Simulation summary

Q: What does DD-PBE0 on HSE06 geometries give for a S-on-O substitution in monoclinic zirconium dioxide (space group P21/c) (charge +3, spin 1/2, on the O site with 3 Zr at a mean 2.09 Å, about C1 symmetry, nucleus: Zr with 7 O at 2.02 to 2.38 Å, 3.46 Å from the atom with the most spin) (remark: this charge is never the stable one)?
A: The quadrupolar coupling constant of ⁹¹Zr is 35.7 MHz and the local spin population from Voronoi analysis is 0.007 electrons.